lanthanum oxyorthosilicate (La2SiO5) in No. 14, strontium-on-lanthanum substitution (7-fold site), 1-in-8 replacement
functional: hybrid DFT (HSE06)
substitution energy E_sub: 4.32 eV

Zr2TaWC4 in P2/m, Mo substituting for Ta, 1 in 4
functional: mBEEF
remark: doubtful: it includes the strain energy of another functional's geometry
substitution energy E_sub: 1.50 eV

LaAcRb2S4 in No. 10, chlorine-on-sulfur substitution (next to 2 Ac, 1 La and 3 Rb), 1-in-16 replacement
functional: r2SCAN+D3(BJ)
substitution energy E_sub: 0.59 eV

ordered Mg1.5Zn0.5SnO3 in No. 6, lead-on-tin substitution (site 1 of 2), 1-in-4 replacement
functional: optB88-vdW
remark: doubtful: it includes the strain energy of another functional's geometry
substitution energy E_sub: 0.08 eV

NiMgN in No. 131, tin-on-magnesium substitution, 1-in-8 replacement
functional: PET-OMat-S (machine-learned potential)
substitution energy E_sub: 2.57 eV

AgBSe2, Ge substituting for B in a sheet, 1 in 8
functional: hybrid DFT (HSE06)
substitution energy E_sub: 0.66 eV

huntite Mg3CaC4O12, phosphorus-on-oxygen substitution (site 2 of 3), 1-in-24 replacement
functional: SCAN+rVV10
remark: doubtful: it includes the strain energy of another functional's geometry
substitution energy E_sub: 7.15 eV

ordered Ti5Ge1.5Si1.5 in No. 189, gallium-on-silicon substitution, 1-in-6 replacement
functional: PET-OMat-S (machine-learned potential)
substitution energy E_sub: 0.96 eV

Al4Cu3Pt2 in No. 10, palladium-on-copper substitution (next to 5 Al, 2 Cu and 3 Pt), 1-in-12 replacement
functional: MACE-MPA-0 (machine-learned potential)
substitution energy E_sub: -0.99 eV

CrBaS2 in No. 129, iron-on-chromium substitution, 1-in-8 replacement
functional: DFT (r2SCAN)
substitution energy E_sub: 0.76 eV

NbLaNaKO5 in No. 129, ruthenium-on-niobium substitution, 1-in-4 replacement
functional: hybrid DFT (HSE06)
substitution energy E_sub: 7.31 eV

NiPt5P in No. 123, iron-on-nickel substitution, 1-in-4 replacement
functional: DFT-PBEsol
remark: doubtful
substitution energy E_sub: -0.80 eV

Co2Ti2Y in No. 139, iron-on-cobalt substitution, 1-in-10 replacement
functional: PET-OMat-S (machine-learned potential)
substitution energy E_sub: 0.45 eV

A15 Nb3Sn in Pm-3n, Sr substituting for Nb, 1 in 24
functional: PET-OMAD-S (machine-learned potential)
substitution energy E_sub: 2.64 eV

Sr3MgIn in C2/c, Sn substituting for In, 1 in 6
functional: hybrid DFT (HSE06)
substitution energy E_sub: -0.61 eV

K2SiP2 in No. 72, aluminum-on-silicon substitution, 1-in-6 replacement
functional: hybrid DFT (HSE06)
remark: doubtful: it includes the strain energy of another functional's geometry
substitution energy E_sub: 0.40 eV

In4S3Se2Te in Cm, As substituting for Se (site 1 of 2), 1 in 6
functional: HSE06+D3(BJ)
remark: doubtful: it includes the strain energy of another functional's geometry
substitution energy E_sub: 1.94 eV

SnAg2 in No. 12, silicon-on-tin substitution, 1-in-12 replacement
functional: r2SCAN+D3(BJ)-ATM
substitution energy E_sub: 0.83 eV

Sc2BaO4 in No. 141, lutetium-on-scandium substitution, 1-in-8 replacement
functional: DFT (LDA)
remark: doubtful: it includes the strain energy of another functional's geometry
substitution energy E_sub: -0.02 eV

MgCu2 in P63/mmc, Mn substituting for Mg, 1 in 12
functional: r2SCAN+rVV10
substitution energy E_sub: 0.33 eV

ditantalum silicide (Ta2Si) in No. 140, niobium-on-silicon substitution, 1-in-8 replacement
functional: hybrid DFT (HSE06)
substitution energy E_sub: 4.20 eV

zinc metagermanate (ZnGeO3) in No. 62, phosphorus-on-oxygen substitution (4-fold site), 1-in-24 replacement
functional: DFT (LDA)
remark: doubtful: it includes the strain energy of another functional's geometry
substitution energy E_sub: 6.78 eV

V3Mo5 in P4/mmm, Ti substituting for V (site 1 of 2), 1 in 12
functional: hybrid DFT (HSE06)
substitution energy E_sub: 0.19 eV

GaBPSb in No. 8, silicon-on-phosphorus substitution (next to 1 B), 1-in-6 replacement
functional: hybrid DFT (HSE06)
remark: doubtful: it includes the strain energy of another functional's geometry
substitution energy E_sub: 1.25 eV